Compound  Space group  Case  Method  Remark  Result
reaction SiH4* → SiH3* + H* on Si-terminated tetragonal MoSi2(112) precovered with 3.6 (Cp) per nm²  -  surface cell area 1.65 nm²  harmonic transition-state theory on optB88-vdW//rev-vdW-DF2  the same calculation in rev-vdW-DF2 missed its lab check on clean surfaces' barriers; the layer rearranges into a higher form than its reference, and a lower one may exist; the barrier may be too high, as the path starts above the reactants' lowest state; the search may have missed a lower arrangement of the layer  log10 of the reverse rate coefficient in s⁻¹ per surface site at 300 °C, for unit coverages of the reacting species 3.0
amorphous In-Zn oxide (In:Zn = 1:3)  -  O atom (bonded to 1 In and 3 Zn; 3.60 Å from the defect) at an O vacancy with one H 3.5 Å away (charge -1; as H on metal; the missing O was bonded to 1 In and 3 Zn; the metals nearest to the vacant site are Zn at 1.5 Å, Zn at 2.0 Å, Zn at 2.1 Å, In at 2.1 Å and In at 3.5 Å)  r²SCAN  such values missed their lab check; a learned potential made the glass; it may ionize in a larger cell; metals trap two of the electrons, and in HSE06 such forms are almost never as stable as charge +1  oxygen-17 quadrupolar coupling C_Q 2.23 MHz; quadrupolar asymmetry parameter ηQ 0.34
Pt  Fm-3m  substitutional Mg on the Pt site at the 1/2⟨110⟩ 60° dislocation, b = 1/2⟨110⟩, line direction ⟨110⟩, slip plane (111), defect spacing of 8.3 Å along the line  RPBE on PBEsol geometries  the same calculation in r2SCAN missed its lab check in other metals  binding energy to the dislocation (positive = attractive) 0.06 eV
cubic Y2O3  Ia-3  Al on Y's site next to Al on Y's site, charge 0, on the Y site with 6 O at 2.25 to 2.33 Å and the Y site with 6 O at 2.28 Å, atom: Al with 5 O at 1.85 to 2.05 Å, part of the defect  r²SCAN ΔSCF  such values missed their lab check, which had only other elements  Al 2p core-level shift with respect to Al_Y in the 0 charge state -0.01 eV; initial-state Al 2p binding-energy shift with respect to the Al_Y defect with charge 0 0.07 eV; final-state contribution to the Al 2p core-level shift relative to Al on the Y site in charge state 0 -0.08 eV
Si3H8/C54-TiSi2(111) (Si termination, I precoverage 5.9 nm⁻²)  -  surface cell area 1.36 nm²  rev-vdW-DF2  this method missed its lab check on clean surfaces; it may split as it lands; the layer has a lower arrangement that the search missed  ΔE_ads (negative for stable adsorption) -0.50 eV
aqueous Zr(OH)3-OZr(OH)3 + F⁻ reaction (Zr–O cleavage, ZrO2 cluster model)  -  1 further explicit water, [etchant] = 1 M, path with the metal binding the incoming group first  ωB97M-V/SMD//B3LYP-D4  this method missed its lab check; the metal has fewer neighbors than in many solids, so may react far more easily than its film; the metal may hold too few waters; with so few waters the barrier may be far off; ωB97M-V's barriers on metals are below measured ones; forms with a further bridge, which can be much lower, were left out  electronic part (gas phase) of the Gibbs activation barrier at 25 °C 39.2 kJ/mol; continuum solvation contribution to the Gibbs energy of activation at 25 °C 15.0 kJ/mol; zero-point correction to the Gibbs free energy barrier at 25 °C 1.5 kJ/mol; thermal enthalpy contribution to ΔG‡ at 25 °C -4.9 kJ/mol; entropic contribution (−TΔS‡) to the Gibbs free energy of activation at 25 °C 10.5 kJ/mol
wurtzite AlN  P63mc  Al vacancy complexed with a Sc substitutional on Al, total spin moment of 3 μB in the 0 charge state and 2 μB in the -1 charge state  HSE06  the spin is unsure; such barriers missed their lab check, and real ones can be far lower  classical hole-capture energy barrier from the crossing of the configuration-coordinate curves, initial charge -1 1.01 eV; Marcus barrier for hole capture in charge state -1 0.47 eV
tetragonal (P42/nmc) ZrO2 with Lu on 6.25% of the cation sites and compensating vacancies on 1.56% of the O sites  -  clamped to the polar phase's (111) plane at 0% biaxial strain, in its own lowest orientation, one quasi-random Zr30Lu2O63 cell  r²SCAN+rVV10  -  mean interatomic distance from Lu to its bonded neighbors 2.283 Å
rhombohedral Bi2Te3  R-3m  Ru substitutional on Bi  DD-RSH-CAM  this method missed its lab check on levels  ZPL of the conduction-band-to-defect transition (initial charge state 0) 0.45 eV; relaxation energy for electron capture in charge state 0 0.09 eV; luminescence band maximum for radiative capture of an electron by the defect with charge 0 0.36 eV; emission linewidth at 300 K for electron capture by the 0 charge state 0.16 eV
bare In0.5Ga0.5As (110) substrate  -  C atom (bonded to 3 F and C; one of 2 alike) of intact adsorbed hexafluoroacetylacetone (enol), coverage = 0.69/nm2  HSE06 ΔSCF on r²SCAN+rVV10 geometries  its lab check passed, but had no case like this; the alloy is an ordered stand-in; less sure, as electrons probably drifted into a level that the hole pulls down  BE(C 1s) relative to E_vac of the surface prior to adsorption (single-line experimental calibration) 296.92 eV
third transition state in the aqueous cleavage of the Si-C bond of SiF3-C6H5 (a cluster model of a low-k film, as made or after a plasma) by OH⁻  -  3 further explicit waters, etchant at 1 mol/L, associative path; at this point: Si-C breaks and H transfer  ωB97M-V/SMD//B3LYP-D4  -  Wiberg bond index of the Si–C bond to the leaving group 0.34; IAO charge on the central Si atom 1.92 e; IAO charge on the leaving C -0.41 e
Ta3B4  Immm  -  r²SCAN  not checked against measurements  areal ballistic conductance for transport normal to the (001) plane 0.613 ×10¹⁵ S/m²; areal ballistic conductance for transport normal to the (100) plane 0.804 ×10¹⁵ S/m²; areal ballistic conductance for transport normal to the (010) plane 0.713 ×10¹⁵ S/m²; areal ballistic conductance for transport normal to the (110) plane 0.723 ×10¹⁵ S/m²; areal ballistic conductance for transport normal to the (101) plane 0.797 ×10¹⁵ S/m²; areal ballistic conductance for transport normal to the (011) plane 0.709 ×10¹⁵ S/m²
ordered Hf0.5Zr0.5O2  Pc  Sc substitutional on Hf complexed with a C substitutional on O, polar orthorhombic phase, Hf and Zr in alternate (001) planes, charge +2, spin 1/2, on the O site with 1 Hf and 2 Zr at a mean 2.11 Å, about C1 symmetry, nucleus: Sc with 6 O at 2.04 to 2.17 Å and 1 C at 2.26 Å, part of the defect, 2.26 Å from the atom with the most spin  HSE06  not checked against measurements  CQ(⁴⁵Sc) 20.6 MHz; electric field gradient asymmetry parameter 0.20
gaseous MnCp(CO)(PF3)  -  name: carbonyl(cyclopentadienyl)(trifluorophosphine)manganese  ωB97X-D3(BJ)  a ground state's spin is unsure  ZPE correction 2.843 eV
MgO  Fm-3m  Pt substitutional on Mg, total spin moment of 2 μB in the 0 charge state and 1 μB in the -1 charge state  HSE06 + one-dimensional multiphonon theory  from an extrapolated curve; such values missed their lab check badly, and real capture can be far faster  electron-capture cross section of the 0 charge state at 300 K, direct multiphonon process 1.6e-14 cm²; electron-capture cross section of the 0 charge state at 150 K, direct multiphonon process 2.2e-14 cm²; electron-capture cross section of the 0 charge state at 450 K, direct multiphonon process 1.3e-14 cm²; electron capture coefficient Cn at 300 K by direct multiphonon capture, initial charge state 0 3.1e-07 cm³/s; thermal activation energy of σn near 300 K, electron capture at q = 0 -0.01 eV
lead adatom on palladium (111)  -  -  transition-state theory on PBEsol  the same calculation in r2SCAN+rVV10 missed its lab check on barriers  Γ_hop per path in the easiest direction at 25 °C 1.6e+10 s⁻¹; Γ_hop per path in the easiest direction at 100 °C 3.7e+10 s⁻¹
amorphous multicomponent oxide with In, Ga and Zn cations in a mole ratio of 3:1:1  -  In atom (bonded to 6 O; 3.42 Å from the defect) at an O vacancy (charge +2; the missing O was bonded to 1 In and 2 Ga; nearest metals Ga at 2.1 Å, Ga at 2.2 Å, In at 2.8 Å, In at 3.4 Å and In at 3.5 Å)  r²SCAN  not checked against measurements; a learned potential made the glass; without the cell's charged background, about 0.2 eV higher per unit of positive charge; with the core hole its sign may differ  In 1s BE shift (initial state only) vs. mean In BE of the defect-free film 0.01 eV; initial-state In 1s core-level binding energy shift relative to the same atom in the defect-free structure 0.05 eV
diamond(111), with one H on each top C atom  -  ordered monolayer of the alkyne C12H5F17 (C-H* + R-C≡CH → C-CH=CHR*, R = 1H,1H,2H,2H-perfluorodecyl), 3.65 molecules per nm², 2 per cell  r²SCAN+rVV10 on rev-vdW-DF2 geometries  not checked against measurements  energy change per molecule on reaction of the gas with the uncoated surface (negative if energy is released) -2.11 eV
O-site F dopant in amorphous InGaZnO (In/Ga/Zn = 2/1/1)  -  O site originally coordinated by two Ga (1.86, 1.90 Å) and one In (2.05 Å), Fermi level at the CBM, referenced to ½F2 and ½O2  DD-PBE0  a learned potential made the glass; not checked against measurements; one site in one model; includes a lasting rearrangement of the glass  defect formation energy, q = +1 -0.75 eV
initially bare Si(100), with buckled dimers (p(2×2)), after adsorbing 13.5 I per nm²  -  1.18 nm² cell  r²SCAN+rVV10  a rebuilt layer, which a real surface needn't reach; this method missed its lab check on level shifts  energy of the highest occupied electronic state in the slab's upper half, with the vacuum level at zero -5.50 eV; LUMO level of the upper half of the slab relative to vacuum -4.70 eV
diamond-cubic Ge  Fd-3m  monovacancy complexed with In at a substitutional site, global-minimum configuration found for each charge state  DD-r²SCAN  the spin is unsure  transition level ε(-1/-2) measured from the VBM 0.39 eV; linear pressure coefficient of ε(-1/-2) − E_VBM 10 meV/GPa; rate of change with pressure of EC − ET for the (-1/-2) level 39 meV/GPa
dissociation of adsorbed CHCHCHCHCHCHO into adsorbed CHCHCCHCHCHO and H on Rh(100)  -  -  rev-vdW-DF2  this method missed its lab check  activation barrier relative to the adsorbed reactant 0.49 eV
zircon-type HfSiO4  -  Ti substitutional on Hf, total spin moment of 1 μB in the -1 charge state and 2 μB in the -2 charge state  r²SCAN  such values missed their lab check  Franck–Condon shift dFC in charge state -1, from the geometry of charge state -2 1.03 eV; Huang–Rhys S of the final charge state -1 after a vertical transition at the geometry of charge state -2 21; effective mode energy in charge state -1, one-dimensional -1/-2 configuration coordinate 41 meV; effective mode energy in charge state -2, one-dimensional -1/-2 configuration coordinate 34 meV; emission linewidth at 0 K for hole capture by the -2 charge state 0.54 eV
CoSi  P213  B20 structure, (001)[110] shear, other stresses relaxed  PBEsol  not checked against measurements  engineering shear strain at peak shear stress 23.6 %